Computed values

HSE06 predicts that a substitutional germanium impurity at the zinc site ($\mathrm{Ge_{Zn}}$) in ZnTe (lowest-energy structure taken separately for each charge) (remark: not checked against measurements) has a relaxation volume (charge +1, Fermi level at the valence band top) of 14.1 Å³, a relaxation volume (charge +1, Fermi level at the conduction band bottom) of 31.6 Å³, a slope of the formation energy with tensile biaxial strain in the (001) plane (charge +1, Fermi level at the valence band top) of -39 meV/% and a slope of the formation energy with tensile strain under uniaxial stress along [110] (charge +1, Fermi level at the valence band top) of -19 meV/%.
r²SCAN ΔSCF on r²SCAN+rVV10 geometries gives a surface C atom (bonded to 3 H, and to O of the adsorbate; 0.1 Å above the adsorbate-free surface's top heavy atom) beside reacted atomic O (turned into CH3O (with CH3 from the slab, on Si)) on a-SiO$_{2}$ capped with 2.1 trimethylsiloxy and 2.1 OH groups per nm² (θ = 0.69 nm⁻²) (remark: its lab check passed, but had no case like this; one small patch, and a learned potential made the glass; the surface is metastable, as it has a lower form; other products may be lower) a core-level C 1s binding energy (from the vacuum level of the adsorbate-free surface, calibrated to one measured line) of 291.28 eV.
r²SCAN ΔSCF on r²SCAN+rVV10 geometries predicts that an O atom (bonded to C, and to Zn of the surface; accepting an H bond from O) of intact adsorbed CO on hydroxylated wurtzite ZnO(0001), with 5.6 bridging OH per nm² (coverage 0.92 per nm²) (remark: not checked against measurements; the slab has an unscreened polarization field; a bond of the surface opens) has a core-level O 1s binding-energy shift (relative to O bonded to C in gaseous CO) of -8.34 eV, an initial-state part of the O 1s shift (relative to O bonded to C in gaseous CO) of -4.57 eV and a final-state (screening) part of the O 1s shift (relative to O bonded to C in gaseous CO) of -3.77 eV.
r²SCAN on r²SCAN+rVV10 geometries gives reacted TiBr4 (split into Br3Ti (on O and Ru) and Br (on Ru)) on (2×2)-O/Ru(0001) (0.25 ML, hcp hollow) (θ = 0.99 nm⁻²) (remark: other products may be lower) a work function with the adsorbate of 5.49 eV.
LAK on r²SCAN geometries predicts that a Ga atom (bonded to 4 O at 1.81 to 1.92 Å) in Ga-Zn-O in the amorphous phase (Ga:Zn at. ratio 2:1) (quenched sample no. 7, free of defects) (remark: such values missed their lab check; a learned potential made the glass) has a quadrupole coupling C_Q of ⁷¹Ga of -23.3 MHz.
HSE06 on r²SCAN geometries predicts that an H atom (of a hydroxyl; nearest O at 1.016 and 1.62 Å; its O has Zn at 2.09 Å (which has 4 O), In at 2.19 Å (5 O), In at 2.28 Å (5 O)) at interstitial H (charge -1; as a hydroxyl; nearest metals Zn at 2.5 Å, In at 2.7 Å, In at 2.9 Å, In at 2.9 Å and In at 3.1 Å) in In-Zn-O in the amorphous phase (In:Zn at. ratio 5:1) (remark: such values missed their lab check, which had only other elements; a learned potential made the glass; it may ionize in a larger cell; metals trap two of the electrons, and in HSE06 such forms are almost never as stable as charge +1; includes a lasting rearrangement of the glass) has a quadrupole coupling C_Q of ²H of 0.166 MHz and a field-gradient asymmetry η of 0.03.
LAK on r²SCAN geometries gives an O atom (bonded to 4 In at 2.12 to 2.27 Å) (the lower in coupling of 2 such) in a-InGaZnO (In:Ga:Zn = 10:1:1) (quenched sample no. 7, free of defects) (remark: such values missed their lab check; a learned potential made the glass) a quadrupole coupling C_Q of ¹⁷O of -2.57 MHz.
HSE06 on r²SCAN geometries gives a Zn atom (bonded to 4 O; 3.67 Å from the defect) at an O vacancy (charge 0; the missing O was bonded to 2 In and 2 Zn; nearest metals Zn at 1.8 Å, In at 2.2 Å, In at 2.2 Å, Zn at 2.4 Å and Zn at 3.1 Å) in In-Zn-O in the amorphous phase (In:Zn at. ratio 1:3) (remark: such values missed their lab check; a learned potential made the glass; it may ionize in a larger cell) a quadrupole coupling C_Q of ⁶⁷Zn of -20.3 MHz.
HSE06//r²SCAN+rVV10 predicts that the removal of one surface atom as ZnCl2(g) on initially bare amorphous InGaZnO4, after adsorbing 6.0 HCl per nm² (1.16 nm² cell) (remark: not checked against measurements; a rebuilt layer, which a real surface needn't reach; an upper bound; one patch of a glass that a learned potential made) has a removal energy (at the easiest site found, with any ligands taken from the surface) of 1.58 eV.
binary-encounter-Bethe (BEB) theory on G0W0 levels//ωB97X-D3(BJ) predicts that gaseous c-C4HF7 (name: heptafluorocyclobutane) (remark: not checked against measurements) has an electron-impact ionization rate coefficient (Maxwellian electrons, kT = 2 eV) of 3.9e-17 m³/s, an electron-impact ionization rate coefficient (Maxwellian electrons, kT = 3 eV) of 5.9e-16 m³/s, an electron-impact ionization rate coefficient (Maxwellian electrons, kT = 5 eV) of 6.7e-15 m³/s and an electron-impact ionization rate coefficient (Maxwellian electrons, kT = 10 eV) of 5.5e-14 m³/s.
PBEsol on HSE06 geometries gives Ga on P's site in zinc-blende InP (F-43m) (charge +3, spin 1/2, about Cs symmetry, nucleus: In with 3 P at 2.51 to 2.56 Å and 1 Ga at 2.78 Å, 2.78 Å from the atom with the most spin, mean of 2 alike) (remark: this charge is never the stable one; the isotropic part lacks core polarization) an isotropic ¹¹⁵In hyperfine coupling a of 306 MHz and an axial ¹¹⁵In hyperfine coupling b (A∥ = a + 2b) of 57.0 MHz.
LAK on r²SCAN geometries gives an O atom (neighbours Zn at 1.94 Å (which has 4 O), Zn at 2.03 Å (5 O), In at 2.11 Å (5 O), Zn at 2.11 Å (3 O); 2.76 Å from the defect) at interstitial H (charge -1; as H on metal; nearest metals Zn at 1.6 Å, Zn at 1.9 Å, In at 2.2 Å, Zn at 3.0 Å and In at 3.4 Å) in In-Zn-O in the amorphous phase (In:Zn at. ratio 1:2) (remark: such values missed their lab check; a learned potential made the glass; usually not the lowest form at this charge; the sign means little, as η is near 1) a quadrupole coupling C_Q of ¹⁷O of -2.67 MHz and a field-gradient asymmetry η of 0.91.